Computed values

formula; symmetry; case; observed; functional; result
CuPt-type In₀.₅Ga₀.₅As; -; -; In0.5Ga0.5As (alloy, F-43m): band gap = 0.81 eV; DFT-HSE06; "theoretical largest Eg near the Fermi energy 0.617 eV; theoretical electronic gap between occupied and empty levels 0.617 eV"
gamma-CuBr; F-43m; (110) surface, 4.0 Å film; bulk CuBr (zincblende, F-43m): band gap = 3.1 eV (low-temperature data where available); DFT-PBEsol; theoretical bandgap energy 1.44 eV
MoTaV₂C₄; C2/m; -; -; DFT-PBEsol; "unit-cell parameter a 9.943 Å; cell parameter along the b axis 3.011 Å; c lattice constant 5.254 Å"
CrMn2O6; -; sheet; -; DFT-PBE; max. atomic spin moment ms 2.803 μ_B
(001)-oriented dicopper antimonide surface; P4/nmm; 18.4 Å film; -; DFT-PBEsol; vacuum work function 4.49 eV
(100)-oriented CrB-type nickel monoboride surface; -; 5.8 Å film; -; MACE-MPA-0 (machine-learned potential); surface energy σ 2.68 J m⁻²
α-quartz silica; P3₁21; -; band gap = 9.0 eV (quartz, approximate); HSE06@PBE; theoretical bandgap energy 7.69 eV
(11-20)-oriented yttrium orthoaluminate surface; R-3c; 10.6 Å film; -; HSEsol; electron affinity 2.15 eV